First-principles data

## In2O3 (Ia-3) with Pb on 6.25% of the In sites (1.9×10²¹ cm⁻³), periodic array of neutral dopants, site beside 6 O, at the undoped r2SCAN lattice, site symmetry 2
r²SCAN results
remark: not checked against measurements; another form is close in energy, and other methods may prefer it
dopant-induced linear strain normalized to dopant density: 2.68 Å3
calculated energy gap change attributable purely to doping-induced lattice strain: -0.087 eV

## Ti-doped 3C-SiC (F-43m) with 6.25% of the C sites substituted (3.0×10²¹ cm⁻³), periodic array of neutral dopants, at the undoped r2SCAN lattice, site symmetry 3m
r²SCAN results
remark: not checked against measurements
dopant-induced linear strain normalized to dopant density: 4.48 Å3
calculated energy gap change attributable purely to doping-induced lattice strain: 0.026 eV